Computed values

optB88-vdW on rev-vdW-DF2 geometries gives an ordered monolayer of the carboxylic acid C9H18O2 (R-COOH → RCOO* + ½ H2, R = octyl) on bare Al(111) (4.84 molecules per nm², 1 per cell) (remark: this kind of calculation missed its lab check; such changes were mostly too negative; noisy by about 0.05 eV; a thicker slab binds a little more weakly) a work function shift ΔΦ on coating of -1.86 eV.

r2SCAN+rVV10 on rev-vdW-DF2 geometries gives an ordered monolayer of the amine C4H11N (R-NH2 → RNH2*, R = butyl) on (111) face of bare nickel (4.81 × 10¹⁴ molecules/cm², 1 per cell) (remark: this kind of calculation missed its lab check; such changes were mostly too negative) a work function shift ΔΦ on coating of -3.06 eV.

optB88-vdW on rev-vdW-DF2 geometries predicts that an ordered monolayer of the phosphonic acid C2H7O3P (R-PO(OH)2 → RPO3H* + ½ H2, R = ethyl) on bare RuAl(110) surface (3.99 × 10¹⁴ molecules/cm², 1 per cell) (remark: this kind of calculation missed its lab check; r2SCAN+rVV10's magnetism here may be an artefact; such changes were mostly too negative; noisy by about 0.05 eV) has a work function shift ΔΦ on coating of -1.16 eV.